Q: What does rev-vdW-DF2 give for CoGe2F6 (P-1, triclinic)?
A: The highest spin moment of any atom is 2.679 μ_B.

Task: estimate the rSCAN result for SrBiFeNbO6 (R3, rhombohedral) ((0001) plane strained biaxially by -2.25%).
Answer: highest spin moment of any atom 3.636 μ_B

Task: estimate the HSE06 result for AgMnS2 (R3m) (remark: doubtful: the result may owe much to the strain of another method's geometry).
Answer: highest spin moment of any atom 2.124 μ_B

Q: What does r2SCAN give for BaFeCoP2O8 (R3, rhombohedral)?
A: The highest spin moment of any atom is 3.829 μ_B.